Simulation summary

GFN1-xTB (tight binding) gives Nb<sub>3</sub>S<sub>8</sub>W in P-6m2, No. 187 ((0001) biaxial strain, ε<sub>∥</sub> = +2%, ε<sub>⊥</sub> = 0) a calculated energy gap of 0.00 eV.
LDA predicts that ordered Sn<sub>0.25</sub>Si<sub>0.75</sub>C in P-43m, No. 215 (uniaxial strain ε = -2.4% along [111]) has a calculated minimum direct band gap of 1.706 eV.